DFT results

Ti in place of one Rh atom in the top plane of the Rh(110) surface
functional: BEEF-vdW on rescaled rev-vdW-DF2 geometries
remark: the same calculation in rev-vdW-DF2 missed its lab check on pure metals
Ti-for-Rh substitution energy vs. solid titanium and rhodium: -2.27 eV
segregation energy ΔE_seg referenced to a like site 5.2 Å beneath the surface (negative values favour this site): 0.19 eV

formation of the MoCl2⁺/Br⁻ ion pair in electron collisions with free MoCl2Br molecules
functional: B2GP-PLYP-D3(BJ)//ωB97X-D3(BJ)
remark: not checked against measurements
0 K thermochemical limit for the reaction: 8.75 eV

cubic SrTiO3 in Pm-3m, interstitial Zn
functional: DD-RSH-CAM
remark: a further charge may be stable; a lower state may be missing; this method missed its lab check
max. stable charge state q: 2 e
q_min (lowest stable charge state): 0.00 e

iridium in Fm-3m, W substituting for Ir at an intrinsic stacking fault (ISF) on (111)
functional: DFT (r2SCAN)
remark: not checked against measurements
segregation energy at the site closest to the fault plane (negative = bound): -0.284 eV

low-k OSG Si-C scission by F⁻(aq) with NH4⁺(aq) (cluster model Si(OSiH3)3-CH3), 3 further explicit waters, etchant at 1 mol/L, its parts already together, an alternative to the lowest path found, associative path
functional: LC-ωPBE-D3(BJ)/SMD//B3LYP-D4
remark: this method missed its lab check
Gibbs free energy barrier at 25 °C (largest rise from the reactants or any preceding minimum): 187.5 kJ/mol

(10-10) LaCl3 surface, reaction La(OiPr)2* + Cl* → La vacancy + LaCl(OiPr)2(g) at a top La atom (originally bonded to 8 Cl), 1.96 nm² cell
functional: HSE06-D3(BJ)//r²SCAN+rVV10
remark: not checked against measurements
desorption energy of the etching product: 5.18 eV

the gas-phase dissociative electron attachment e⁻ + MoO2MeCl → MoO2Cl + CH3⁻
functional: ωB97M-V//ωB97X-D3(BJ)
remark: not checked against measurements
0 K thermochemical limit for the reaction: 2.87 eV

CH* on Si-terminated IrSi(011) (axis setting b < a < c), 1.57 nm² cell
functional: r²SCAN+rVV10//rev-vdW-DF2
remark: not checked against measurements
mean energy of formation per adsorbate from CH4(g) and H2(g) at 0.6 per nm²: 1.93 eV

the aqueous cleavage of the Si-O bond of Si(CH3)2(OH)-OSi(OH)3 (a cluster model of a low-k organosilicate) by H3PO4, 3 further explicit waters, etchant at 1 mol/L, direct path with no adduct
functional: r²SCAN-D4/SMD//B3LYP-D4
remark: this method missed its lab check
Gibbs free energy barrier at 25 °C (largest rise from the reactants or any preceding minimum): 94.9 kJ/mol
log10(k_Eyring/s⁻¹) per bond at 25 °C with 1 mol/L etchant: -3.8

a-InGaZnO4 obtained at a quenching rate of 3 K ps⁻¹, O atom (bonded to 1 In, 1 Ga and 1 Zn; 2.94 Å from the defect) at an O vacancy (charge 0; the missing O was bonded to 2 Ga and 1 Zn; nearest metals Zn at 1.4 Å, Ga at 1.6 Å, Ga at 2.6 Å, Ga at 3.2 Å and Zn at 3.5 Å)
functional: HSE06 on r²SCAN geometries
remark: such values missed their lab check; a learned potential made the glass; the sign means little, as η is near 1
¹⁷O quadrupole coupling constant (C_Q): 4.75 MHz

gas-phase dissociative ionization e⁻ + Se(vinyl) → Se + C2H3⁺ + 2 e⁻
functional: r²SCAN-D4//ωB97X-D3(BJ)
remark: not checked against measurements
0 K thermochemical limit for the reaction: 11.96 eV

rs-AlN with 25 cation% Zn and 12.5 cation% V, stress-free, one quasi-random Al30Zn12V6N48 cell
functional: DFT (PBEsol)
remark: not checked against measurements
lattice constant a: 4.131 angstrom

silicon (100) surface in the 2×1 reconstruction with one fluorine atom bonded to each dimer atom, Cl atom (in Cl3Hf; bonded to Hf; one of 3 alike) of reacted HfCl4 (split into Cl3FHf (with F from the slab, on F) and Cl (on Si)), coverage 0.85 per nm²
functional: PBEsol ΔSCF on r²SCAN+rVV10 geometries
remark: not checked against measurements; other products may be lower
Cl 2p3/2 XPS chemical shift referenced to the Cl atom bonded to Hf in the free HfCl4 molecule: -1.30 eV

β-Si3N4 (0001) facet functionalized with NH2 at 6.0/nm² and NH at 6.0/nm², F atom (bonded to W; one of 6 alike) of intact adsorbed WF6, coverage 0.67 per nm²
functional: PBEsol ΔSCF on r²SCAN+rVV10 geometries
remark: its lab check passed, but had no case like this; less sure, as electrons probably drifted into a level that the hole pulls down
F 1s BE (vs. E_vac of the adsorbate-free surface, one-point calibration to experiment): 689.58 eV

hydroxylated anatase TiO2(001), with 4.7 terminal OH per nm², Si atom (in C6H19N2Si, which has no bond to the surface; bonded to 2 N and 2 C) of reacted SiMe2(NMe2)2 (turned into C6H19N2Si (with H from the slab, with no bond to the surface)), coverage 0.78 per nm²
functional: PBEsol ΔSCF on r²SCAN+rVV10 geometries
remark: its lab check passed, but had no case like this; the real surface's full reconstruction is left out; other products may be lower
Si 2p3/2 BE (vs. E_vac of the adsorbate-free surface, one-point calibration to experiment): 107.31 eV

two-atom system of uncharged Na and W in free space, lowest electronic state found, spin-unrestricted
functional: scalar-relativistic r²SCAN
⟨S²⟩ value at R = 2 Å: 8.90
⟨S²⟩ value at R = 2.2 Å: 8.91
⟨S²⟩ value at R = 2.4 Å: 8.92
⟨S²⟩ value at R = 2.6 Å: 8.95

two-atom system of uncharged Rh and Sb in free space, lowest electronic state found, classical scattering by the repulsive part of the potential, by centre-of-mass energy
functional: scalar-relativistic MP2
remark: not checked against measurements; far from CCSD(T), as second order isn't enough
cross section for momentum transfer at an energy of 100 eV: 5.29 Å²

cyclo[C(CHCH3)CHCHCHCHCH]* → cyclo[C(CHCH2)CHCHCHCHCH]* + H* on Ru(0001)
functional: rev-vdW-DF2
remark: this method missed its lab check
forward activation barrier from the adsorbed reactant: 0.65 eV

gaseous MoF2, name: molybdenum difluoride
functional: binary-encounter-Bethe (BEB) theory on Hartree-Fock orbitals with an ωB97M-V threshold
remark: not checked against measurements; Hartree-Fock's electronic state may differ from DFT's
total ionization cross section at an incident electron energy of 70 eV: 6.14 Å²
total ionization cross section at an incident electron energy of 100 eV: 6.38 Å²
total ionization cross section at an incident electron energy of 200 eV: 5.64 Å²
total ionization cross section at an incident electron energy of 500 eV: 3.63 Å²
total ionization cross section at an incident electron energy of 1000 eV: 2.29 Å²

amorphous In-Ga-Zn oxide (In:Ga:Zn = 10:1:1), O atom (bonded to 2 In and 1 Ga at 1.87 to 2.31 Å), defect-free, quenched sample 4
functional: r²SCAN with semicore states
remark: such values missed their lab check; a learned potential made the glass
¹⁷O quadrupole coupling constant (C_Q): 4.98 MHz

gas-phase dissociative ionization e⁻ + Ti(NMe2)2(OH) → Ti(NMe2)2⁺ + OH + 2 e⁻
functional: ωB97M-V//ωB97X-D3(BJ)
remark: not checked against measurements
0 K thermochemical limit for the reaction: 10.98 eV

amorphous In-Ga-Zn oxide (In:Ga:Zn = 1:3:2), O atom (neighbours Ga at 1.87 Å (which has 4 O), Ga at 1.89 Å (6 O), In at 2.11 Å (5 O); 2.99 Å from the defect) at an O vacancy holding one H (charge -1; as H on metal; the missing O was bonded to 2 Ga and 1 Zn; nearest metals Zn at 1.9 Å, Ga at 2.0 Å, Ga at 2.7 Å, Ga at 3.2 Å and In at 3.4 Å)
functional: LAK on r²SCAN geometries
remark: such values missed their lab check; a learned potential made the glass; metals trap two of the electrons, and in HSE06 such forms are almost never as stable as charge +1
¹⁷O quadrupole coupling constant (C_Q): 4.61 MHz
asymmetry η_Q of the quadrupole coupling tensor: 0.23

alpha-quartz SiO2 in P3221, vacancy of Si, net spin 1 μB at charge -3 and 0 μB at charge -4, in a metastable form at charge -4
functional: HISS
remark: an unsure charge correction; one vibration describes it poorly; the carrier changes its orbital on the way; from an extrapolated curve; such barriers missed their lab check, and real ones can be far lower
non-radiative electron-capture barrier by Marcus theory, starting from charge state -3: 0.07 eV
Marcus hole-capture barrier, q = -4: 1.30 eV

ethylenediamine-mediated aqueous-phase reaction of H2O with the silicon cluster model Si(OH)3-SiH3 that breaks the Si–Si bond, 3 further explicit waters, etchant at 1 mol/L, associative path
functional: ωB97M-V/C-PCM//B3LYP-D4
remark: this method missed its lab check
Gibbs free energy barrier at 25 °C (largest rise from the reactants or any preceding minimum): 44.6 kJ/mol
log10(k_Eyring/s⁻¹) per bond at 25 °C with 1 mol/L etchant: 5.0

ZrO2:Ba (6.25 cat%) in the monoclinic P21/c phase with compensating V_O on 3.12% of sites, clamped to the polar phase's (001) plane at +2% biaxial strain, in its own lowest orientation, one quasi-random Zr30Ba2O62 cell
functional: r²SCAN+rVV10
mean net Bader charge of Ba: 1.54 e
mean net Bader charge of Zr: 2.67 e
mean net Bader charge of O: -1.34 e

gas-phase ion-pair formation e⁻ + SiBr(OMe)3 → Si(OMe)3⁺ + Br⁻ + e⁻
functional: PBE0-D3(BJ)//ωB97X-D3(BJ)
remark: not checked against measurements
0 K thermochemical limit for the reaction: 7.25 eV

Si2N2O (amorphous), reaction Si-O + HF → Si-F + H-O of one molecule with one Si-O bond, at one 1.64 Å bond picked as typical, with the attacked Si bonded to 1 O and 3 N, and the leaving O to 2 Si at an angle of 122° to the bond
functional: rev-vdW-DF2 on r²SCAN+rVV10 geometries
remark: the same calculation in r2SCAN+rVV10 missed its lab check on reaction energies; a learned potential made the glass; other bonds change too; the attacked bond doesn't fully break
product-state energy with the free molecule plus empty glass as the zero of energy (negative = more stable): 1.13 eV

wurtzite ZnO with Be on 8.33% of the cation sites, (0001) film at -2% biaxial strain, one quasi-random Zn44Be4O48 cell, single domain
functional: DFT (PBEsol)
remark: not checked against measurements
elastic constant C11: 217 GPa
elastic constant C12: 133 GPa
elastic constant C13: 119 GPa
elastic constant C33: 265 GPa
elastic constant C44: 36 GPa

rhombohedral (R3m) InGaZnO4 in which 4% of the Ga is replaced by Al ([Al] = 4.9×10²⁰ cm⁻³), crystal with Ga and Zn in separate layers, periodic array of neutral dopants, at the undoped r2SCAN lattice, no spin-orbit coupling
functional: DFT (r2SCAN)
remark: not checked against measurements
doping-induced valence band edge shift (aligned at the host cores): -0.004 eV
band-unfolding weight of the VBM state: 100 %
projection of the VBM state onto Al: 0.0 %
ΔE_C on doping (host-core aligned): 0.017 eV
unfolded spectral weight of the conduction band minimum: 100 %
Al-projected weight of the conduction-band edge: 0.3 %

electron-impact cracking of PtO(OH)2 gas to PtO(OH)⁺ + OH + 2e⁻
functional: CCSD(T)//ωB97X-D3(BJ)
remark: not checked against measurements; some of this molecule's thresholds have a large triples correction
0 K thermochemical limit for the reaction: 11.75 eV

single N-for-O substitution in an amorphous oxide with cation composition In:Ga:Zn = 1:2:1, charge 0, with N bonded to Ga at 1.93 Å, Ga at 1.96 Å, Ga at 2.01 Å, Zn at 2.49 Å
functional: DFT (r2SCAN)
remark: a learned potential made the glass
Bader charge on that N atom: -1.21 e

gaseous MoOF2, name: difluorooxomolybdenum
functional: binary-encounter-Bethe (BEB) theory on Hartree-Fock orbitals with an ωB97M-V threshold
remark: not checked against measurements; Hartree-Fock's electronic state may differ from DFT's
total ionization cross section at an incident electron energy of 12 eV: 0.0919 Å²
total ionization cross section at an incident electron energy of 15 eV: 0.310 Å²
total ionization cross section at an incident electron energy of 20 eV: 1.23 Å²
total ionization cross section at an incident electron energy of 30 eV: 3.36 Å²
total ionization cross section at an incident electron energy of 50 eV: 5.52 Å²
total ionization cross section at an incident electron energy of 70 eV: 6.44 Å²